DFT results

With DFT (PBEsol), we obtain for the cubic SrF2 (111) surface (10.1 Å thick film) an ionisation energy of 7.71 eV. Experiment gives SrF2 (Fm-3m) an ionisation energy of 10.96 eV (printed as work function, Fermi energy plus half the gap).
With LAK, we obtain for the (110) surface of ZrSiO4 (I41/amd) (9.4 Å film) an ionisation energy of 8.23 eV.
Calculations on the ordered Si0.5Sn0.5 (11-20) surface (P6_3mc) (d_slab = 4.2 Å, hydrogen termination) with r2SCAN meta-GGA yield an ionisation energy of 5.59 eV.
Calculations on the Zn3S2Se (11-20) surface (P3m1) (3.9 Å thick film) with DFT-LDA yield an ionisation energy of 6.19 eV.
Calculations on the Ta2O5 (010) surface (Cmmm) (6.6 Å thick film) with DFT (PBE) yield an ionisation energy of 5.62 eV.
Calculations on the AlCsBr4 (001) surface (Pnma) (15.4 Å thick film) with WC yield an ionisation energy of 6.76 eV.
Calculations on the ordered LiGa0.5Al0.5O2 (010) surface (C2/m) (4.3 Å thick film) with DFT (PBE) yield an ionisation energy of 5.34 eV.
Calculations on the AlCuTe2 (11-20) surface (R-3m) (7.9 Å thick film) with DFT (PBEsol) yield an ionisation energy of 5.14 eV.